First-principles data

We ran r²SCAN on Al<sub>4</sub>InSb<sub>5</sub> in I-4m2 (under biaxial strain of -2.4% in the (001) plane) and found that its mean atomic volume is 29.7 A^3/atom. We ran PBEsol on CaNi2Si in R-3m and found that its density of electronic states g(E) within roughly 0.2 eV on either side of the Fermi level is 0.580 states/eV per atom, its Fermi velocity averaged over the Fermi surface is 5.300 10⁵ m/s, its Voigt–Reuss–Hill shear modulus is 41.13 GPa, its VRH-averaged elastic modulus E is 106.9 GPa, its stiffness matrix element C11 is 217.1 GPa and its stiffness matrix element C12 is 82.62 GPa.